BaPdGaSi2 (I4mm) / mBEEF / formation enthalpy: -0.49 eV/atom
trigonal SrLaAu2P2 (P-3m1, no. 164) / rSCAN / formation enthalpy: -1.07 eV/atom
Sc3CoNi2 (P4/mmm) / SevenNet-0 (machine-learned potential) / formation enthalpy: -0.49 eV/atom
stannite Cu2HgSiTe4 (I-42m) / PET-OMat-S (machine-learned potential) / formation enthalpy: -0.12 eV/atom
MgTa2Zr (P4mm) / WC / formation enthalpy: 0.18 eV/atom
Ge3Si2 (R-3m) / r2SCAN+SOC / formation enthalpy: 0.01 eV/atom
orthorhombic Na2AgCl3 (Immm, no. 71) / r2SCAN+D4 (remark: doubtful: it includes the strain energy of another functional's geometry) / formation enthalpy: -1.63 eV/atom
trigonal Sr3SeTe2 (P-3m1, no. 164) / DFT-PBEsol / formation enthalpy: -1.84 eV/atom
orthorhombic SnTi2O (Cmmm, no. 65) / OFR2 / formation enthalpy: -1.25 eV/atom
tetragonal ordered NaAl0.5Ga0.5S2 (I-4, no. 82) / OFR2 / formation enthalpy: -1.18 eV/atom
rhombohedral BeCd3TeS3 (R3m, no. 160) / GAM / formation enthalpy: -0.39 eV/atom
tetragonal VRuCo2 (P4/mmm, no. 123) / PET-OMat-S (machine-learned potential) / formation enthalpy: -0.14 eV/atom
trigonal Sn3BiSbSe6 (P312, no. 149) / LDA+SOC (remark: doubtful: it includes the strain energy of another functional's geometry) / formation enthalpy: -0.28 eV/atom
In2HgTe2 (P21/m) / AM05 (remark: doubtful: it includes the strain energy of another functional's geometry) / formation enthalpy: -0.18 eV/atom
tetragonal CaSnSe2 (P4/mmm, no. 123) / SevenNet-l3i5 (machine-learned potential) / formation enthalpy: -1.21 eV/atom
cubic Mg3GeO (Pm-3m, no. 221) / RPA@r2SCAN / formation enthalpy: -1.24 eV/atom
monoclinic PbCdBr2I2 (C2/m, no. 12) / r2SCAN+rVV10 (remark: doubtful: it includes the strain energy of another functional's geometry) / formation enthalpy: -1.10 eV/atom
Ba2SrCa (Pmmm) / DFT (r2SCAN) / formation enthalpy: 0.02 eV/atom
triclinic lithium magnesium borate (LiMgBO3) (P-1, no. 2) / MACE-MPA-0+D3(BJ) (machine-learned potential) / formation enthalpy: -2.71 eV/atom
cubic W3Ag (Pm-3m, no. 221) / DFT-PBEsol / formation enthalpy: 0.50 eV/atom
tetragonal In4RhCu (I422, no. 97) / hybrid DFT (HSE06) / formation enthalpy: -0.29 eV/atom
orthorhombic La2Zr2BiPb (Imma, no. 74) / WC (remark: doubtful: it includes the strain energy of another functional's geometry) / formation enthalpy: -0.53 eV/atom
monoclinic AgInSe2O8 (C2/m, no. 12) / SevenNet-0 (machine-learned potential) / formation enthalpy: -0.80 eV/atom
orthorhombic Al5Si (Cmmm, no. 65) / vdW-DF-C09 (remark: doubtful: it includes the strain energy of another functional's geometry) / formation enthalpy: 0.06 eV/atom
NaLaHfO4 (P4/nmm) / DFT (r2SCAN) / formation enthalpy: -3.30 eV/atom
trigonal ordered Hf1.5Zr0.5BiP (P3m1, no. 156) / PET-OMAD-S (machine-learned potential) / formation enthalpy: -0.93 eV/atom
rhombohedral In7P4As3 (R3m, no. 160) / DFT (r2SCAN) / formation enthalpy: -0.37 eV/atom
WTiZrSnS8 (P-1) / DFT-PBEsol / formation enthalpy: -0.95 eV/atom
monoclinic AgHgPS4 (Pc, no. 7) / PBEsol+D3(BJ) (remark: doubtful: it includes the strain energy of another functional's geometry) / formation enthalpy: -0.29 eV/atom
tetragonal Sc2TiZnN (P4/mmm, no. 123) / PET-OMat-S (machine-learned potential) / formation enthalpy: -0.95 eV/atom
tetragonal In4GaNAs4 (I-4, no. 82) / hybrid DFT (HSE06) / formation enthalpy: -0.24 eV/atom
cubic Ca4Au4BiSb3 (P-43m, no. 215) / hybrid DFT (HSE06) / formation enthalpy: -0.85 eV/atom